First-principles data

Task: estimate the LAK on r2SCAN geometries result for an O atom (bonded to 2 Ga and 2 Zn; 2.85 Å from the defect) at an O vacancy holding one H (charge -1; as H on metal; the missing O was bonded to 2 Ga and 1 Zn; nearest metals Ga at 1.8 Å, Zn at 2.0 Å, Ga at 2.8 Å, Zn at 3.1 Å and Zn at 3.6 Å) in low-density amorphous InGaZnO4 (5.24 g/cm³) (remark: such values missed their lab check; a learned potential made the glass; it may ionize in a larger cell; metals trap two of the electrons, and in HSE06 such forms are almost never as stable as charge +1).
Answer: nuclear quadrupole coupling constant C_Q of ¹⁷O 2.16 MHz